Calculations on an ordered monolayer of the amine C12H27N (R-NH2 → RNH2*, R = dodecyl) on unpassivated (110) face of rutile-structured GeO2 (packing density 4.2 molecules/nm², 3 per supercell) with r²SCAN+rVV10 on rev-vdW-DF2 geometries (remark: this kind of calculation missed its lab check; sensitive to the slab's thickness; such changes were mostly too negative; not every molecule is bonded to the surface) yield a work function shift ΔΦ on coating (vacuum-level step, excluding band bending) of -2.97 eV. With r2SCAN, we obtain for interstitial N next to interstitial N in wurtzite GaN (P63mc) (charge +1, C1 symmetry, local vibrational mode: the 6th highest of 7, in a phonon gap) (remark: its lab check passed, but had no case like this) a ¹⁴N → ¹⁵N isotope shift of the harmonic frequency with both defect N atoms substituted of -4.8 cm-1. With one-shot HSE06 on r²SCAN+rVV10 orbitals and geometries, we obtain for a slab model of the orthorhombic Pbcn ZrO2 (111) surface (free-standing, 5 cation layers) (indexed with a = 5.0 Å, b = 5.6 Å, c = 5.2 Å, coverage of 1 HF per 48 Å² on each surface) (remark: not checked against measurements; the Pbcn crystal isn't quite a minimum; it may have no barrier to the lower form; sensitive to the arrangement of H; only metastable; the k-mesh can miss a band edge) an electron affinity E_ea of the termination with the higher vacuum energy, using the bulk conduction band edge of 2.27 eV and a χ (bulk CBM, lower-E_vac side) of 1.72 eV. Calculations on an In atom (bonded to 6 O; 3.50 Å from the defect) at an O vacancy holding one H (charge -1; as H on metal; the missing O was bonded to 3 Ga; nearest metals Ga at 2.0 Å, Ga at 2.0 Å, Ga at 2.6 Å, In at 3.2 Å and Ga at 3.3 Å) in amorphous In-Ga mixed oxide with a molar In-to-Ga ratio of 1:2 with HSE06 on r²SCAN geometries (remark: such values missed their lab check, which had only other elements; a learned potential made the glass; metals trap two of the electrons, and in HSE06 such forms are almost never as stable as charge +1; the sign means little, as η is near 1) yield a C_Q (e²qQ/h) of ¹¹⁵In of -291 MHz. Calculations on [Hg(C2H4NO2)(OH)] in aqueous solution (T-shaped, singlet, ligand bound by 1 amine N and 1 carboxyl O; ligand, in any protonation state: glycinate) with B3LYP-D4/C-PCM with 12 explicit outer waters yield a d_av(Hg–N_amine) of 2.114 Å, a mean coordination bond length ⟨Hg–O(carboxyl)⟩ of 2.574 Å, a mean bond length ⟨Hg–OH⟩ of 2.025 Å, a number of H-bonds donated by the solute to the outer waters of 3 and a number of H-bonds accepted by the solute from the outer waters of 5. Calculations on monolayer GaSe-type AlS on a polar α-In2Se3-type Ga2S3 monolayer (1×1 on 1×1 supercell, polar layer strained to match, its dipole pointing toward the GaSe-type AlS on its fourfold side) with rev-vdW-DF2 with spin-orbit coupling (remark: not checked against measurements) yield a VBM vs. upper vacuum level (at 0.27 of Γ→M) of -5.414 eV, a fraction of the VBM probability density in layer 1 from the bottom of 100 %, a fraction of the VBM probability density in layer 2 from the bottom of 0.00 %, an E_CBM(M) − E_vac (top side) of -4.324 eV, a projected weight of the lowest-energy conduction band state on layer 1 from the bottom of 10 % and a projected weight of the lowest-energy conduction band state on layer 2 from the bottom of 90 %. With HSE06, we obtain for an Al atom (bonded to 4 O at 1.76 to 1.81 Å; 2.3 Å from the defect's centre; 4.7 Å into the amorphous Al2O3 from the interface at the Ga face (0001) of GaN) at interstitial H (charge +1; 2.6 Å into the amorphous Al2O3 from the interface at the Ga face (0001) of GaN) in a stack of Al2O3 on GaN(0001) (remark: one small model of the interface; the glass has partly ordered) a ground-state intrinsic atomic orbital (IAO) charge on the aluminum atom of 1.37 e. With DD-r²SCAN, we obtain for Sn on B's site in cubic BAs (F-43m) (in its lowest form at each charge) (remark: not checked against measurements) a (+/0) level relative to the valence band maximum of 1.84 eV, a pressure derivative of the (+1/0) level position above the valence-band maximum of -6 meV/GPa and a pressure dependence of the (+1/0) level depth below E_C, d(E_C − E_T)/dP of -1 meV/GPa. With r²SCAN+rVV10, we obtain for a Ta_i center in Mg3CdTe4 (P-43m) (ordered phase of the alloy) (remark: this charge state isn't settled) a Bader charge of the Ta atom in charge state 0 of 0.47 e and a Bader charge of the Ta atom in charge state -1 of 0.13 e. Calculations on an interstitial H atom close to the interface of a-Al2O3 with bixbyite-type In2O3(001) (amorphous Al2O3 layer, 0.4 Å away from interface 2, bonded to 1 oxygen when the charge is +1 and to 1 indium when it is -1) with HISS (remark: one site in one model; shallow levels aren't counted) yield a stable charge state across the band gap of bixbyite In2O3 of 1 e. With r²SCAN on r²SCAN+rVV10 geometries, we obtain for an O atom (bonded to O, and to Hf of the surface) of intact adsorbed O3 on fluorinated (-111) face of monoclinic-phase HfO2 carrying 18.3 fluorine atoms per square nanometer (adsorbate coverage of 0.76 per nm²) (remark: the surface is metastable, as it has a lower form; less sure, as electrons probably drifted into a level that the hole pulls down) a Q_Bader of O (final state, incl. core-hole charge) of -0.12 e and an adsorbate's uptake of Bader electrons in response to core ionisation (overstates the charge transfer) of 0.59. With RPBE on r²SCAN+rVV10 geometries, we obtain for a shorted capacitor of monoclinic (P21/c) ZrO2 (001) between Ni(001) electrodes (d = 8 cation planes, strain-clamped to the polar phase, the 2-fold a axis along the polar phase's long axis, fcc Ni coherently strained to it, sharp single-domain model) (remark: not checked against measurements) a relative energy E_rel (reference: same electrode/film/electrode stack with a polar film) of -118 meV per formula unit and a two-interface and field contribution to the energy versus the polar capacitor of -0.45 J m⁻².